gaseous AlOF, name: fluorooxoaluminium by binary-encounter-Bethe (BEB) theory on G0W0 levels//ωB97X-D3(BJ) (remark: this method missed its lab check) => maximum of the total ionization cross section σ_ion(E) for electron collisions 5.85 Å²